Simulation summary

[SevenNet-l3i5 (machine-learned potential)] lanthanum molybdenum tungsten nitride (La2MoWN6) in No. 6 (remark: doubtful): G_VRH = 44.97 GPa, VRH Young's modulus = 119.5 GPa, frequency of the highest optical mode at Γ in the computed cell = 815.3 1/cm, Poisson's ratio (Voigt–Reuss–Hill average) = 0.329, longitudinal acoustic velocity (polycrystalline average) = 4.739 km s⁻¹, polycrystalline transverse sound velocity = 2.393 km s⁻¹
[DSH] Pb4Cd2Se5Te in No. 164: computed E_g^dir = 0.761 eV
[r²SCAN] Nb2W5 intermetallic in No. 166: density of states within about 0.2 eV of the Fermi energy = 0.388 states/eV per atom
[PBEsol+DMFT] TiSi2C3 in P63mc, +3% uniaxial strain along [0001]: maximum long-time d-shell magnetic moment in the paramagnetic phase = 0.000 μB, largest instantaneous d-shell magnetic moment = 1.462 μB
[HISS+SOC] Sr3La2O6 in I4/mmm: computed E_g^dir = 3.773 eV
[rVV10] indium tin telluride (InSnTe3) in No. 162: density of states within about 0.4 eV of the Fermi energy = 0.287 states/eV per atom, G_VRH = 9.54 GPa, VRH Young's modulus = 25.36 GPa, elastic tensor component C11 = 57.36 GPa, elastic tensor component C12 = 23.17 GPa, elastic tensor component C13 = 12.33 GPa
[HISS] Co2PtNi intermetallic in No. 139, -1% biaxial strain in the (100) plane: density of states within about 0.2 eV of the Fermi energy = 0.416 states/eV per atom, spin polarization near the Fermi level = -54.94 %, highest spin moment of any atom = 2.459 μB, E(ε) − E(0) = 1.179 meV atom⁻¹, average in-plane normal stress (+ tensile, − compressive) = -1.315 GPa
[HSE06] BaSr3ZnAu intermetallic in No. 25 (remark: doubtful: it relaxed to a cell whose proportions differ from the given one's by over 8%): E_f = -0.20 eV/atom
[GGA-PBEsol] MnGe4SSe4 in R3m (remark: not the ground state): lowest q = 0 optical phonon frequency ν_opt (minus sign if imaginary) = 36.97 1/cm
[r²SCAN] NiLuZn intermetallic in No. 189: V/N = 16.7 Å³ per atom
[GGA-PBEsol] AlCoRuNi intermetallic in No. 47: B_0 = 216 GPa
[DD-RSH-CAM] beta-beryllium oxide: computed E_g^dir = 11.36 eV; vs experimental value: BeO (P63mc): band gap = 10.6 eV